tetragonal Al₃Ni₂Co in P4/mmm by DFT (LDA) → D(E) averaged from about 0.2 eV below to about 0.2 eV above E_F 0.487 states/eV per atom
Sc2Se in P4/nmm by hybrid DFT (HSE06) → D(E) averaged from about 0.2 eV below to about 0.2 eV above E_F 0.510 states/eV per atom
trigonal Al₂Ga₂N₃As in P3m1, +1% biaxial strain in the (0001) plane by DFT (r2SCAN) → D(E) averaged from about 0.2 eV below to about 0.2 eV above E_F 0.089 states/eV per atom, energy relative to the unstrained structure 1.839 meV atom⁻¹, mean in-plane stress σ_∥ (positive = tensile) 2.438 GPa
cubic AlMn in Pm3̄m, +1.6% biaxial strain in the (110) plane by rSCAN → D(E) averaged from about 0.2 eV below to about 0.2 eV above E_F 0.468 states/eV per atom, average Fermi velocity 5.669 10⁵ m/s, spin polarization near E_F -53.19 %, highest spin moment of any atom 3.546 μ_B; vs lab value: unstrained AlMn (τ, P4/mmm): ordered moment 1.94 μB (for Mn)
AgCu5 in Cmmm by AM05 → D(E) averaged from about 0.2 eV below to about 0.2 eV above E_F 0.302 states/eV per atom
rhombohedral Al₃CuTi₂ in R3̄m by hybrid DFT (HSE06) → D(E) averaged from about 0.2 eV below to about 0.2 eV above E_F 0.230 states/eV per atom, spin polarization near E_F -59.96 %, polycrystalline shear modulus in the Voigt-Reuss-Hill approximation 88.11 GPa, VRH-averaged elastic modulus E 213.8 GPa, c11 244.8 GPa, c12 60.81 GPa
hexagonal Al₅Cu in P6̄2m by LDA (VWN) → D(E) averaged from about 0.2 eV below to about 0.2 eV above E_F 0.407 states/eV per atom
tetragonal GaLaSiN in P4/nmm by HISS → D(E) averaged from about 0.2 eV below to about 0.2 eV above E_F 0.308 states/eV per atom
cubic Pb₄GeSn₃ in P4̄3m by r2SCAN+rVV10 → D(E) averaged from about 0.2 eV below to about 0.2 eV above E_F 0.142 states/eV per atom
cubic AuNi₄Lu in F4̄3m by WC → D(E) averaged from about 0.2 eV below to about 0.2 eV above E_F 1.106 states/eV per atom
tetragonal RuMoVTa in P4mm, +0.5% biaxial strain in the (100) plane by r2SCAN+SOC → D(E) averaged from about 0.2 eV below to about 0.2 eV above E_F 0.378 states/eV per atom, average Fermi velocity 3.852 10⁵ m/s, energy relative to the unstrained structure 1.229 meV atom⁻¹, mean in-plane stress σ_∥ (positive = tensile) 2.530 GPa
HfTiHg in P4/nmm by vdW-DF-cx → D(E) averaged from about 0.2 eV below to about 0.2 eV above E_F 1.071 states/eV per atom